PBEsol on HSE06 geometries predicts that Ir on Zr's site in monoclinic ZrO2 (space group P21/c) (charge -2, spin 1/2, about C1 symmetry, nucleus: Zr with 7 O at 2.06 to 2.29 Å and 1 Ir at 2.83 Å, 2.83 Å from the atom with the most spin) (remark: not checked against measurements; this charge is never the stable one) has a ⁹¹Zr nuclear quadrupole coupling constant (NQCC) of -19.3 MHz.

PBEsol on HSE06 geometries predicts that Ag_Hf in ordered Hf₀.₅Zr₀.₅O₂ (space group Pc) (polar orthorhombic phase, Hf and Zr in alternate (001) planes, charge -2, spin 1/2, about C1 symmetry, nucleus: Zr with 7 O at 2.05 to 2.24 Å, 3.44 Å from the atom with the most spin) (remark: not checked against measurements) has a ⁹¹Zr nuclear quadrupole coupling constant (NQCC) of -18.9 MHz.